Calculated properties

When ordered MoS0.5Se1.5 in P-3m1 (P-3m1 ordering, 5% unlike pairs) is calculated with B3LYP (remark: doubtful: it includes the strain energy of another functional's geometry), the energy difference ΔE with respect to the P3m1 ordered configuration is 0.388 meV atom⁻¹.
When Sn3S2Se4 in P-3m1 (P-3m1 order with 33% unlike pairs) is calculated with TPSS (remark: doubtful: it includes the strain energy of another functional's geometry), the energy difference ΔE with respect to the P3m1 ordered configuration is 0.342 meV atom⁻¹.
When TaNbVN3 in P-6m2 (P-6m2 ordering, 0% unlike pairs) is calculated with PET-OMat-S (machine-learned potential), the energy difference ΔE with respect to the P3m1 ordered configuration is 0.589 meV atom⁻¹.
When CsRbZrF6 in P-3m1 (P-3m1 ordering, 100% unlike pairs) is calculated with AM05 (remark: doubtful: it includes the strain energy of another functional's geometry), the energy difference ΔE with respect to the P3m1 ordered configuration is 0.201 meV atom⁻¹.